Simulation summary

## SrHfO3 (perovskite, 8 f.u.) with Ca-for-Hf substitution (×1) and O vacancy (×1), energetically preferred among sampled configurations, mechanically free, P1 structure
DFT (PBEsol) results
remark: not checked against measurements
lowest optical phonon frequency at q = 0 (39-atom cell, no non-analytic correction): 41 cm^-1
max. optical phonon freq. at Γ (39-atom cell, no NAC): 811 cm^-1

## reaction SiF(OSiH3)(g) + e⁻ → Si(OSiH3)⁺(g) + F(g) + 2e⁻
PBE0-D3(BJ)//ωB97X-D3(BJ) results
remark: not checked against measurements
thermodynamic threshold (T = 0 K): 12.71 eV